[rev-vdW-DF2] Ge1 Si3 V1 W1 (Amm2): electronic density of states near the Fermi level (within about 0.4 eV) = 0.330 states/eV per atom
[HLE17] ordered Sc0.5Al0.5N, (001) surface slab, ~8 Å thick ({100} of the parent cubic lattice), outermost Sc replaced by In: EA = 2.97 eV
[vdW-DF] Ir1 Ni5(010) surface (Cm), t_film = 7.6 Å: electronic density of states near the Fermi level (within about 0.2 eV) = 1.611 states/eV per atom, spin polarization around the Fermi energy = -56.15 %, largest single-site spin moment (m_max) = 0.791 μ_B
[PET-OMAD-S (machine-learned potential)] InGa3Al3N7 (Cm): polycrystalline P-wave velocity = 7.642 km/s, vt (polycrystal) = 4.252 km/s, Debye temperature from elastic constants = 624.5 K
[LDA] ordered Sn0.375Ge0.625 (P-4m2), Al_Ge center (next to 2 Ge and 2 Sn), 1 out of 20: electronic density of states near the Fermi level (within about 0.4 eV) = 0.137 states/eV per atom
[r²SCAN] akimotoite (MgSiO3) (R-3), Nb substituting for Si, 1 in 8: lattice parameter a = 4.813 Å, cell length c = 13.60 Å, mean distance between the dopant and its 6 nearest neighbours = 2.020 Å, per-atom volume change ΔV/V0 = 3.779 %
[GFN1-xTB (tight binding)] Mo2 S8 Ta1 W1 (Pm), neutral W_Mo center (site 2 of 2), 24-atom simulation cell: electronic density of states near the Fermi level (within about 0.4 eV) = 0.270 states/eV per atom
[PBEsol] P1 Rb1 Zn1 (P6_3/mmc): bulk modulus K = 40 GPa
[LDA] Al4 C1 N2 O1 (I-42m), neutral C_N center, 40-atom supercell, elemental reference states (remark: doubtful: it includes the strain energy of another functional's geometry): formation energy E_f = 5.04 eV
[LDA] At2 Pb1 (P6_3mc): hole effective mass mh* harmonically averaged over directions = 0.535 m₀
[M05] reznitskyite (CaMgVO4F), Y_Ca center, 1 out of 4: computed largest gap near EF = 3.222 eV, computed gap between the highest occupied and lowest unoccupied levels = 2.981 eV, cell spin magnetic moment = 1 μ_B, largest single-site spin moment (m_max) = 0.987 μ_B
[r2SCAN-L] Ir1 O5 W1 (Amm2), F_O center (next to 2 Ir and 1 W), 1 out of 20: electronic density of states near the Fermi level (within about 0.4 eV) = 0.323 states/eV per atom
[WC] Al2 La3 Mg1(110) surface (P4/mmm), t_film = 10.6 Å: workfunction = 2.10 eV
[r²SCAN] MgCu2O3 (Pmmn), Ir substituting for Mg, 1 in 8 (remark: doubtful): substitution energy E_sub = 4.40 eV
[MACE-MPA-0 (machine-learned potential)] ordered Zn0.6Cd0.4S0.6Se0.4 (Immm): mean atomic volume = 19.4 Å³/atom
[PBEsol] Se4 Sn3 (R-3m), 2D form, thickness 1 layer (remark: doubtful): electronic density of states near the Fermi level (within about 0.2 eV) = 0.476 states/eV per atom